Computed values

| Crystal | System | Method | Remark | Areal density of contacts from the film's Al to the electrode's Pd [per nm²] | Shortest length of contacts from the film's Al to the electrode's Pd [Å] | Mean length of contacts from the film's Al to the electrode's Pd [Å] |
|---|---|---|---|---|---|---|
| a shorted capacitor of wurtzite Al0.67Sc0.33N (0001) between Pd(111) electrodes | 8 cation planes thick, ordered alloy with zigzag chains of the rarer cation, fcc Pd strained to fit the film, abrupt single-domain model, at the interface that the polarization points away from | r2SCAN+rVV10 | not checked against measurements | 21.7 | 2.97 | 3.00 |